DFT results

DFT-LDA run on TiNi5 (F-43m, cubic) finished: lattice constant a = 6.409 Å
GGA-PBEsol run on tetragonal hafnium dioxide finished: lattice constant a = 3.552 Å, lattice constant c = 5.129 Å
DFT-LDA run on TiAu4 (I4/m, tetragonal), Ta_Ti, 16.7% Ta doping finished: lattice constant a = 6.411 Å, lattice constant c = 3.955 Å, mean distance from the doped site to its 12 nearest neighbours = 2.835 Å, change in volume per atom = 0.475 %
GGA-PBEsol run on PrHg2Cd (Fm-3m, cubic), Al_Hg, 12.5% Al doping (remark: not the ground state) finished: lattice constant a = 7.174 Å, mean distance from the doped site to its 8 nearest neighbours = 3.073 Å, change in volume per atom = -1.161 %
PBE+D3(BJ) run on Ni3TeP3Cl3 (R3, rhombohedral) finished: lattice constant a = 5.819 Å, lattice constant c = 20.09 Å, density = 4.254 g/cm³, mean distance to the nearest neighbour = 2.255 Å, mean spacing of the layers = 6.696 Å
GGA-PBE run on Hf2Zr2CN3 (R3m), O substituting for N (next to 3 Hf and 3 Zr), 8.33% O finished: lattice constant a = 3.254 Å, lattice constant c = 31.83 Å, mean distance from the doped site to its 6 nearest neighbours = 2.358 Å, change in volume per atom = 0.135 %
GGA-PBE run on NbPt2Al3 (Pmc2_1, orthorhombic) finished: lattice constant a = 4.161 Å, lattice constant b = 8.297 Å, lattice constant c = 5.453 Å
GGA-PBE run on CdS, (11-20) film, about 8 Å thick finished: lattice constant a = 6.840 Å, lattice constant b = 7.281 Å, mean distance to the nearest neighbour = 2.506 Å, height between the outermost atoms = 6.609 Å
r²SCAN run on SnGe (P3m1, trigonal), Sc_Sn (site 1 of 4), 6.25% Sc doping finished: lattice constant a = 4.315 Å, lattice constant c = 14.36 Å, mean distance from the doped site to its 4 nearest neighbours = 2.645 Å, change in volume per atom = 0.182 %
r2SCAN+D3(BJ) run on WMo3Se8 (P-6m2), In substituting for Mo (site 1 of 2), 1 in 9 finished: lattice constant a = 3.339 Å, lattice constant c = 26.01 Å, mean distance from the doped site to its 6 nearest neighbours = 2.727 Å, change in volume per atom = 2.159 %
GGA-PBE run on zinc telluride (R3m, rhombohedral), Cl_Te, biaxial ε∥ = +2% on (111), 12.5% Cl finished: lattice constant a = 4.458 Å, lattice constant c = 10.49 Å, mean distance from the doped site to its 4 nearest neighbours = 2.716 Å, change in volume per atom = -0.441 %
r²SCAN run on Mg3Ti2O7 (Cmc2_1, orthorhombic), vanadium atom occupying a titanium lattice site, 12.5% V doping finished: lattice constant a = 17.67 Å, lattice constant b = 5.125 Å, lattice constant c = 5.312 Å, mean distance from the doped site to its 6 nearest neighbours = 1.939 Å, change in volume per atom = -0.405 %
GGA-PBEsol run on bismuth orthovanadate (P4/nbm, tetragonal) finished: lattice constant a = 5.584 Å, lattice constant c = 4.804 Å, density = 7.183 g/cm³, mean distance to the nearest neighbour = 1.854 Å, mean distance from Bi to its 8 nearest neighbours = 2.443 Å; vs lab value: BiVO4 (pucherite, Pbcn): density 6.57 g/cm³ (calculated from X-ray cell)
GGA-PBE run on Ba2SrPbO (P4/mmm), Zr substituting for Sr, under +3.6% of biaxial strain in the (001) plane, 16.7% Zr finished: lattice constant a = 5.704 Å, lattice constant c = 5.131 Å, mean distance from the doped site to its 2 nearest neighbours = 2.068 Å, change in volume per atom = -0.490 %
GGA-PBEsol run on Ga3As2Sb (Imm2, orthorhombic) finished: lattice constant a = 4.130 Å, lattice constant b = 12.37 Å, lattice constant c = 5.819 Å
PBE+D3(BJ) run on ZrTiS4 (P-3m1, trigonal), As_S (next to 3 Ti), biaxial ε∥ = +1% on (0001), 25% As finished: lattice constant a = 3.543 Å, lattice constant c = 11.16 Å, mean distance from the doped site to its 3 nearest neighbours = 2.633 Å, change in volume per atom = -0.233 %